Computed values

With DD-RSH-CAM, we obtain for Cd on Sc's site in ScAl7N8 in Cm (an ordered alloy) (remark: this charge state isn't settled) a r_min(Cd–N), charge state q = +2 of 2.15 Å, an off-center displacement of Cd (charge state +2) of 0.02 Å, a r_min(Cd–N), charge state q = +1 of 2.07 Å, an off-center displacement of Cd (charge state +1) of 0.10 Å, a r_min(Cd–N), charge state q = 0 of 2.11 Å and an off-center displacement of Cd (charge state 0) of 0.12 Å.